Q: What does r2SCAN+U give for Rb4PbCu3F12 [Im-3m]?
A: The energy above the convex hull is 45 meV per atom, the density is 5.20 g/cm³ and the DFT+SOC formation energy is -2.425 eV/atom.

Task: estimate the DFT (r2SCAN) result for Ti3VGa2N2 [P3m1].
Answer: mean Bader basin volume V_Bader of Ti 9.6 Å³, mean Bader basin volume V_Bader of V 10.0 Å³, mean Bader basin volume V_Bader of Ga 20.0 Å³ and mean Bader basin volume V_Bader of N 10.9 Å³

Q: What does DFT (r2SCAN) give for La2IrPdAs2O2 [P-4m2]?
A: The CIE L* is 62, the a* is -9, the b* (CIELAB color) is -5 and the chroma in the CIE L*a*b* colour space is 10.

Task: estimate the DFT (r2SCAN) result for CeBiNpN2 [I4mm].
Answer: partial DOS of Ce 5d states at EF per eV and Ce atom 0.091, partial DOS of Ce 4f states at EF per eV and Ce atom 0.54, partial DOS of Bi 6s states at EF per eV and Bi atom 0.021, partial DOS of Bi 6p states at EF per eV and Bi atom 0.55, partial DOS of Np 6d states at EF per eV and Np atom 0.061 and partial DOS of Np 5f states at EF per eV and Np atom 0.55

Q: What does DFT (r2SCAN) give for SmCo2B2 [I4/mmm]?
A: The bulk modulus is 154 GPa.

Task: estimate the r2SCAN+rVV10 result for Ba3Ga2As4 [C2/c].
Answer: elastic shear modulus 15.6 GPa, elastic modulus 41.7 GPa, transverse contraction ratio 0.34, density 5.28 g/cm³, bulk modulus 42.1 GPa and universal elastic anisotropy index 5.9

Q: What does DFT (r2SCAN) give for SrPd4In6 [I-42m]?
A: The DOS(EF) is 0.52 per eV per atom.

Task: estimate the r2SCAN+rVV10 result for the Mössbauer hyperfine parameters of 155Gd in GdPoI [Pmmn].
Answer: isomer shift δ at the Gd site referred to a source embedded in SmPd3 0.55 mm/s, e²qQ for Gd 2.10 mm/s, electric field gradient Vzz at Gd 4.77 ×10²¹ V/m² and asymmetry parameter η of the Gd EFG tensor 0.05

Q: What does r2SCAN shifted to the HSE06 gap give for K3Hg(NO2)4(NO3) [Pnma]?
A: The photon energy at which the direct absorption coefficient reaches 1 μm⁻¹ is 4.24 eV, the calculated onset energy in excess of the band gap Eg is 0.01 eV, the photon energy at which the direct absorption coefficient reaches 10 μm⁻¹ is 4.47 eV, the direct optical absorption coefficient α at λ = 589 nm is 0.00 per μm and the ideal solar cell efficiency for a 0.5 μm thick absorber with direct absorption only is 0.0 %.

Q: What does DFT (r2SCAN) give for YRh4ZnAl2 [P4/mmm]?
A: The real part of the dielectric function at 633 nm is 4.8 and the optical dielectric constant (imaginary part, 633 nm) is 22.

Task: estimate the DFT (r2SCAN) result for Sc3Ni2Ir [P-3m1].
Answer: DOS at the Fermi level (SOC included) 0.58 per eV per atom and cohesive energy including spin-orbit coupling 5.29 eV/atom

Q: What does r2SCAN+rVV10 give for C4H10ClNO [P-1]?
A: The m*_DOS (electrons) is 2.8 mₑ, the CB effective density of states at 300 K is 1.2e+20 per cm³, the energy of the next conduction band above the lowest one is 0.22 eV, the effective mass (holes) is 5.3 mₑ, the valence band DOS mass is 6.7 mₑ and the Nv at 300 K is 4.4e+20 per cm³.

Q: What does r2SCAN+rVV10 give for Na2Pt(OH)6 (sodium hexahydroxyplatinate(IV)) [P-3]?
A: The pressure coefficient of the band gap dE_g/dP is -19.3 meV/GPa, the calculated band-gap deformation potential dE_g/d ln V is 0.74 eV, the calculated rate of change of the minimum vertical gap with the natural logarithm of volume is 0.65 eV and the bulk modulus is 38.2 GPa.

Task: estimate the DFT (r2SCAN) result for HfVSi [I4/mmm].
Answer: partial DOS of Hf 5d states at EF per eV and Hf atom 0.39, partial DOS of V 3d states at EF per eV and V atom 0.66 and partial DOS of Si 3p states at EF per eV and Si atom 0.12

Task: estimate the r2SCAN+rVV10 result for Sr2MnZrSe5 [Cmc21].
Answer: electron mass parallel to the a-axis 0.23 mₑ, c-axis electron effective mass 1.3 mₑ and conduction-band effective mass along b 9.9 mₑ

Task: estimate the r2SCAN+rVV10 result for K5CuSb2 [R-3m].
Answer: Sb 5p electron count per atom (filled states) 4.7 and normalized first moment of the occupied Sb 5p projected density of states about the VBM -0.98 eV

Q: What does DFT (r2SCAN) give for Ca4Pd3Ag2 [C2/m]?
A: The partial DOS of Ca 3d states at EF per eV and Ca atom is 0.35, the partial DOS of Pd 4d states at EF per eV and Pd atom is 0.12 and the partial DOS of Ag 4d states at EF per eV and Ag atom is 0.029.

Q: What does DFT (r2SCAN) give for the Mössbauer hyperfine parameters of 99Ru in Y2Ru2In3 [C2/m]?
A: The δ(Ru) relative to metallic Ru is -0.36 mm/s, the e²qQ for Ru is -0.63 mm/s, the electric field gradient Vzz at Ru is -8.07 ×10²¹ V/m² and the asymmetry parameter η of the Ru EFG tensor is 0.86.

Task: estimate the r2SCAN + spin-orbit coupling result for olivine-type Ca2SiSe4.
Answer: SOC-induced valence-band spin splitting 0.00 meV, VB spin-splitting coefficient α 0.00 eV Å, CB spin splitting 0.00 meV and SOC-induced spin-splitting parameter α (conduction band) 0.00 eV Å

Q: What does r2SCAN+rVV10 give for Y2GeI2 [R-3m]?
A: The VB1–VB2 splitting is 0.00 eV.

Task: estimate the r2SCAN+rVV10 result for KNdCdCl6 [P-31c].
Answer: VB1–VB2 splitting 0.00 eV

Task: estimate the DFT (r2SCAN) result for Tl2AgCuF8 [P-1].
Answer: calculated VBM–CBM gap 0.00 eV

Task: estimate the r2SCAN+rVV10 result for C26H20N2O2S4 [P-1].
Answer: me* 10.00 mₑ

Task: estimate the DFT (r2SCAN) result for ordered Mg0.2Zn0.8 [Cmcm].
Answer: CIE L* 93, a* 0.00, b* (CIELAB color) -1 and chroma in the CIE L*a*b* colour space 1